r²SCAN predicts that InMo4S8 (space group #216) has a quadrupole coupling size (Mo) of 1.43 MHz and a highest NQR line (Mo) of 0.430 MHz.
r²SCAN gives Ti2CoPt (space group P4/mmm) a quadrupole coupling size (Co) of 1.70 MHz, a highest NQR line (Co) of 0.364 MHz, a field gradient Vzz (Pt) of -7.96 ×10²¹ V/m² and a field gradient's asymmetry (Pt) of 0.00.
r²SCAN predicts that Ba2Au4Ge5 (space group Fmmm) has a quadrupole coupling size (Au) of 179 MHz and a highest NQR line (Au) of 99.5 MHz.
r²SCAN predicts that SrIr3Si2 (space group P6/mmm) has a quadrupole coupling size (Ir) of 229 MHz and a highest NQR line (Ir) of 115 MHz.